HSE06 ΔSCF on r2SCAN geometries predicts that a hafnium-on-indium substitution next to a vacancy on the gallium sublattice in InGaZnO4 (#10) (Ga and Zn ordered in rows, charge -2, on the In site with 6 O at 2.15 to 2.21 Å, atom: Hf with 7 O at 1.97 to 2.41 Å, part of the defect) (remark: such values missed their lab check, which had only other elements; the frozen core may make Hf's shifts 10 to 20% too large) has a Hf 4f XPS chemical shift vs. Hf on the Ga site (q = +1) of -0.83 eV. r2SCAN predicts that RhSi(100)-Si (MnP prototype), flat clean surface (cut with its top layer 1.01 Å above the next (Rh) layer, primitive surface cell) has a Δd12/d12 of -13.8 %. r2SCAN+rVV10 gives SiCl4 adsorbed on hydroxylated α-Al2O3(0001), with 5.1 terminal OH and 5.1 bridging OH per nm² (coverage 0.73 per nm², reacted: split into SiOHCl3 (with OH from the surface, unbound) and Cl (on Al), 1 Si-Cl bond opened) (remark: not checked against measurements; other products may be lower) a reactive chemisorption energy, gas-phase reference (negative = exothermic) of -1.40 eV. B2GP-PLYP-D3(BJ)//ωB97X-D3(BJ) gives the gas-phase ion-pair formation e⁻ + Ir(CO)(CNMe) → Ir(CO)⁺ + CNMe⁻ (as loosely held pieces) + e⁻ (CNMe: methyl isocyanide) (remark: not checked against measurements) a thermochemical reaction threshold ΔE(0 K) of 11.37 eV.